compound  symmetry  case  functional  calculated band gap [eV]  lab value
GaTi4SiN2  P-6m2, no. 187  -  HSE12  0.0  -
SnGe2Br6  C2/m, no. 12  -  GW (G₀W₀@HSE06)  3.2  -
Heusler Co2MnSi  Fm-3m, no. 225  (001) plane strained biaxially by +1%  LAK  0.0  unstrained Co2MnSi (full-Heusler, Fm-3m): band gap = 0 eV (metallic, no gap)
BaSiF6  Fm-3m, no. 225  (001) plane strained biaxially by +3%  r2SCAN  7.5  -